[DFT (LDA)] Cd₂CuMgO₄ (Amm2) (remark: doubtful: it includes the strain energy of another functional's geometry): energy of formation = -1.44 eV per atom
[DFT-r2SCAN] Ta2ZrC3 (Immm), on the lattice of Ta2TiC3: density of states within about 0.2 eV of the Fermi level = 0.256 states/eV per atom